Simulation summary

MGGAC run on ordered In₀.₅Ga₀.₅Te in I4/mcm, #140, (1 0 1)-oriented surface, 7.8 Å thick layer finished: electron affinity = 3.96 eV
LDA run on ZnNbF₆ in R3̄, #148, (112̄0)-oriented surface, 10.5 Å thick layer finished: electron affinity = 4.34 eV
LDA run on Sc3Ga2N5 in Immm, (010) surface, 4.4 Å film finished: electron affinity = 3.37 eV
HISS run on Ag₂CdP₂S₆, neutral phosphorus on the sulfur site (P_S) in a sheet, simulation box of 33 atoms (remark: doubtful) finished: electron affinity = 5.02 eV
r²SCAN run on HgGe₂S₂ in R3̄m, #166, (112̄0)-oriented surface, 5.4 Å thick layer finished: electron affinity = 4.25 eV
r²SCAN run on HgS (mercury(II) sulfide) in P4₂/mnm, #136, (0 0 1)-oriented surface, 12.5 Å thick layer finished: electron affinity = 5.14 eV
r²SCAN+D3(BJ) run on LaCuO₃ in Pbcm, #57, (0 1 0)-oriented surface, 12.6 Å thick layer finished: electron affinity = 3.99 eV
HSE06@PBE run on NaCl-type sodium hydride, (0 0 1)-oriented surface, 11.9 Å thick layer finished: electron affinity = 0.80 eV
r²SCAN+SOC run on CsZnAs in P6̄m2, #187, (112̄0)-oriented surface, 4.2 Å thick layer finished: electron affinity = 1.38 eV
HSE06+D3 run on ordered Hf₀.₂₅Zr₀.₇₅S₂ in R3̄m, #166, 2D slab, 3-layer-thick film finished: electron affinity = 5.22 eV
LDA run on CdAt₂ in P3̄m1, #164, 2D slab, 3-layer-thick film finished: electron affinity = 4.55 eV
HISS+SOC run on HfZr3Se8 in R-3m, sheet, 1 layer finished: electron affinity = 5.01 eV
r²SCAN+SOC run on ZnWN₂ in P6₃/mmc, #194, (112̄0)-oriented surface, 4.3 Å thick layer finished: electron affinity = 3.89 eV
WC run on CdZn₂S₂Te in P3m1, #156, (112̄0)-oriented surface, 4.1 Å thick layer finished: electron affinity = 3.10 eV
HISS run on MgCd₂ZnSe₄ in P3m1, #156, (112̄0)-oriented surface, 10.5 Å thick layer finished: electron affinity = 3.73 eV
TM run on Ca₄GeS₅, (100) surface slab, roughly 9 angstroms thick, using the ordered phase's crystallographic axes, outermost calcium atoms replaced by lead finished: electron affinity = 2.58 eV
PBEsol run on Sr₂CuCrO₃S in P4/nmm, #129, (1 0 0)-oriented surface, 5.8 Å thick layer finished: electron affinity = 2.61 eV
LDA run on WTe₂ (tungsten(IV) telluride), 2D slab finished: electron affinity = 4.02 eV
PBEsol run on MgTiO3 in P-1, (010) surface, 9.7 Å film finished: electron affinity = 4.00 eV
r²SCAN run on CaYAgS3 in P21/m, (100) surface, 7.3 Å film finished: electron affinity = 4.00 eV
HSEsol run on CdTiTeO₆ in P312, #149, (112̄0)-oriented surface, 7.7 Å thick layer finished: electron affinity = 4.94 eV
HSE06 run on Sr₂UCu₂S₅ in C2/m, #12, (0 1 0)-oriented surface, 5.9 Å thick layer (remark: doubtful) finished: electron affinity = 3.22 eV
r²SCAN+D3(BJ) run on PoHgSe₂ in C2/m, #12, 2D slab, 4-layer-thick film finished: electron affinity = 4.43 eV
LDA run on HMnCl3 in P-1, sheet, 1 layer (remark: not the ground state) finished: electron affinity = 4.70 eV
HSE06 run on Cs₂Cd₂SPo₂ in C2/m, #12, (0 1 0)-oriented surface, 11.8 Å thick layer finished: electron affinity = 2.85 eV
HSE06 run on CsReF₆ in R3̄, #148, (112̄0)-oriented surface, 8.0 Å thick layer finished: electron affinity = 5.27 eV
WC run on SnGe4Si in I-4m2, (100) surface, 8.2 Å film, hydrogen-capped finished: electron affinity = 3.40 eV
r²SCAN run on Rb₂TeCl₆ (rubidium hexachlorotellurate(IV)) in I4/m, #87, (1 0 1)-oriented surface, 11.8 Å thick layer finished: electron affinity = 3.42 eV
r²SCAN run on CsK₂AsO₄ in I4̄2m, #121, (1 0 0)-oriented surface, 15.9 Å thick layer finished: electron affinity = 1.67 eV
HSEsol+SOC run on BiSO₃F in P2₁/m, #11, (1 0 0)-oriented surface, 9.1 Å thick layer finished: electron affinity = 3.65 eV
PBEsol run on Sr3PbTe4 in P4/mmm, (110) surface, 13.1 Å film finished: electron affinity = 2.95 eV
HSE06 run on Rb₂VCl₄Br₂ in I4/mmm, #139, (1 0 0)-oriented surface, 10.6 Å thick layer finished: electron affinity = 5.42 eV